DFT results

crystal; case; method; remark; Ru 3d5/2 binding energy (referenced to the Fermi level, calibrated to one measured line) [eV]; Ru 3d5/2 relative binding energy (substrate line set to zero) [eV]; initial-state Ru 3d5/2 chemical shift referenced to the substrate signal [eV]; ΔBE_final(Ru 3d5/2) vs. substrate peak [eV]
Ru(0001), with a quarter layer of O in hcp hollows (2×2); "surface Ru atom (bonded to O and 9 Ru, and to Si of the adsorbate; 1.0 Å below the adsorbate-free surface's top heavy atom; one of 2 alike) beside intact adsorbed SiH3, coverage 0.99 per nm²"; r2SCAN ΔSCF on r2SCAN+rVV10 geometries; "its lab check passed, but had no case like this; at best metastable, as a reacted form is lower"; 279.97; -0.03; -0.02; -0.01